Computed values

Calculations on cleavage through a sheet of Ag on Al sites in the (111) plane of Al [Fm-3m] (3.63 Ag per nm² or 1 per 4 primitive cells of the plane, neutral cell, cut between atomic planes 2.30 Å apart) with PBEsol on rescaled r²SCAN geometries (remark: not checked against measurements) yield a relaxed work of separation W_sep (both surfaces combined) of 1.84 J m-2.
Calculations on cleavage on the (110) plane of NaCl [Fm-3m] (cut between atomic planes 1.98 Å apart, with Na and Cl outermost on both sides) with PBEsol on rescaled r²SCAN geometries (remark: not checked against measurements) yield an ideal work of separation to form two surfaces relaxed with (1×1) periodicity of 0.709 J m-2, a rigid W_sep (both faces together, unrelaxed) of 0.763 J m-2 and an ideal cleavage strength (rigid separation, estimated at the opening where the r2SCAN stress peaks) of 4.34 GPa.
With RPBE on rescaled r²SCAN geometries, we obtain for cleavage on the (311) plane of TiN [Fm-3m] (with a stepped cut in a cell of 5.18 × 5.98 Å at 107°) (remark: not checked against measurements) a relaxed work of separation W_sep for the lowest-energy structure found with r2SCAN (both surfaces combined) of 3.79 J m-2.
Calculations on cleavage on the (11-20) plane of Be [P63/mmc] (with a stepped cut in a cell of 3.57 × 7.84 Å) with PBEsol on rescaled r²SCAN geometries (remark: not checked against measurements) yield a relaxed work of separation W_sep for the lowest-energy structure found with r2SCAN (both surfaces combined) of 4.65 J m-2.
With DFT (r2SCAN), we obtain for (0001) cleavage of hexagonal TaN [P-6m2] (WC-type lattice, fracture surfaces ending in Ta and N respectively, their top layers 1.44 Å apart in the bulk) (remark: not checked against measurements; r2SCAN probably overstates the clean faces' magnetism) an ideal work of separation to form two surfaces relaxed with (1×1) periodicity of 8.23 J m-2, a rigid W_sep (both faces together, unrelaxed) of 11.66 J m-2, an ideal cleavage strength (rigid separation) of 94.2 GPa, a critical opening δc at peak cohesive stress of 0.56 angstrom and a rigid separation energy per cut bond of 1.81 eV.
With PBEsol on rescaled r²SCAN geometries, we obtain for cleavage through a sheet of Sc on Cu sites in the (111) plane of Cu [Fm-3m] (4.52 Sc per nm² or 1 per 4 primitive cells of the plane, neutral cell, cut between atomic planes 2.06 Å apart) (remark: not checked against measurements) a relaxed work of separation W_sep (both surfaces combined) of 2.68 J m-2.
With RPBE on rescaled r²SCAN geometries, we obtain for (111) cleavage of cubic CoAl [Pm-3m] (fracture surfaces ending in Al and Co layers respectively, originally 0.81 Å apart) (remark: not checked against measurements; may be of another magnetic state) an ideal work of separation to form two surfaces relaxed with (1×1) periodicity of 4.84 J m-2, a rigid W_sep (both faces together, unrelaxed) of 4.98 J m-2 and an ideal cleavage strength (rigid separation, estimated at the opening where the r2SCAN stress peaks) of 31.0 GPa.
Calculations on (111) cleavage of cubic Si [Fd-3m] (cleaved between atomic layers spaced 2.36 Å apart) with PBEsol on rescaled r²SCAN geometries (remark: not checked against measurements) yield an ideal work of separation to form two surfaces relaxed with (1×1) periodicity of 3.27 J m-2, a rigid W_sep (both faces together, unrelaxed) of 3.32 J m-2 and an ideal cleavage strength (rigid separation, estimated at the opening where the r2SCAN stress peaks) of 21.4 GPa.